According to r2SCAN+rVV10, a (021)-oriented surface of tantalum nickel sulfide (Ta2NiS5) (Cmcm, No. 63) (top layer S, then S, Ta, Ni and S) has a work function of 5.49 eV. According to DFT (r2SCAN), the (001) surface of Y3ScIn12 (P4/mmm) (ending in 2 In over ScIn) has a work function of 4.25 eV. At the DFT (r2SCAN) level, a (111)-oriented surface of ruthenium oxide (RuO2) (Pa-3, No. 205) (top layer 3 O, then O) shows a work function of 5.67 eV. As measured, RuO2 (P42/mnm) has a work function of 4.8 eV. According to DFT (r2SCAN), the (001) surface of NbRhPt4 (Cmmm) (ending in NbPt2 over RhPt2) has a work function of 5.02 eV.